Calculated properties

## iron monoantimonide (P63/mmc, hexagonal)
GGA-PBEsol results
calculated density: 8.77 g/cm³
density of states at the Fermi energy: 0.63 per eV per atom
expt.: density 8.05 g/cm³ (hexagonal, X-ray diffraction)

## potassium tetrafluorocuprate(II) (I4/mmm, tetragonal)
r²SCAN+rVV10 results
calculated density: 3.45 g/cm³
formation energy ΔEcp relative to the most competing phases: 14 meV per atom
energy of cohesion: 3.94 eV/atom
expt.: density 3.29 g/cm³

## Ag2AlLaS4 (I-42m, tetragonal)
r²SCAN+rVV10 results
calculated density: 4.99 g/cm³
formation energy ΔEcp relative to the most competing phases: 59 meV per atom
energy of cohesion: 4.55 eV/atom

## Au3In (P63/mmc, hexagonal), ISPIN = 1
r²SCAN results
calculated density: 15.85 g/cm³
energy of cohesion: 3.30 eV/atom
density of states at the Fermi energy: 0.33 per eV per atom

## IrOsTi6 (Pm-3, cubic)
GGA-PBE results
calculated density: 8.80 g/cm³
energy of cohesion: 6.37 eV/atom
density of states at the Fermi energy: 1.26 per eV per atom

## NaSbSe2 (R-3m, rhombohedral)
r²SCAN+rVV10 results
calculated density: 4.95 g/cm³
energy of cohesion: 3.06 eV/atom
expt.: NaSbSe2 (β, NaCl type, high-temperature modification, Fm-3m): density 4.68 g/cm³ (directly measured, not X-ray density)

## O7P2V (P-1, triclinic)
GGA-PBE results
calculated density: 3.89 g/cm³
formation energy ΔEcp relative to the most competing phases: 252 meV per atom
energy of cohesion: 5.37 eV/atom

## Al2F2O4Si (P21/m, monoclinic)
GGA-PBE results
calculated density: 3.32 g/cm³
formation energy ΔEcp relative to the most competing phases: 35 meV per atom
energy of cohesion: 5.98 eV/atom
expt.: Al2F2O4Si (topaz, Pnma): density 3.54 g/cm³ (natural, some OH for F)

## Zr6Os7Si5 (Pmm2)
GGA-PBE results
calculated density: 11.34 g/cm³
formation energy ΔEcp relative to the most competing phases: 56 meV per atom
energy of cohesion: 7.32 eV/atom
density of states at the Fermi energy: 0.54 per eV per atom

## Cd2InLiTe4 (I-42m, tetragonal)
r²SCAN+rVV10 results
calculated density: 5.30 g/cm³
formation energy ΔEcp relative to the most competing phases: -1 meV per atom
energy of cohesion: 2.75 eV/atom

## GeMn3O12Pr4 (P-1, triclinic)
HSE results
calculated density: 6.79 g/cm³

## Cu2O5Sr2 (Pmma, orthorhombic)
GGA-PBEsol results
calculated density: 5.71 g/cm³
density of states at the Fermi energy: 0.49 per eV per atom

## MnO4Te (I41md, tetragonal)
PBE+U results
calculated density: 5.57 g/cm³
density of states at the Fermi energy: 0.23 per eV per atom

## Cl6MnV (Fdd2, orthorhombic)
GGA-PBE results
calculated density: 2.56 g/cm³
formation energy ΔEcp relative to the most competing phases: 16 meV per atom
energy of cohesion: 3.39 eV/atom

## AlCrO3 (R-3)
r²SCAN results
calculated density: 4.64 g/cm³
formation energy ΔEcp relative to the most competing phases: 16 meV per atom
energy of cohesion: 5.98 eV/atom

## Pt3Sc7 (P63mc, hexagonal)
r²SCAN results
calculated density: 6.91 g/cm³
formation energy ΔEcp relative to the most competing phases: 69 meV per atom
energy of cohesion: 5.40 eV/atom
density of states at the Fermi energy: 1.22 per eV per atom